Calculated properties

Calculations on cubic BP (uniaxial ε_[111] = +2.4%, ε⊥ = 0) with DFT-PBEsol yield a mean distance to the nearest neighbour of 1.966 Å, a shortest distance from B to its first shell of neighbours of 1.966 Å and a longest distance from B to its first shell of neighbours of 1.995 Å.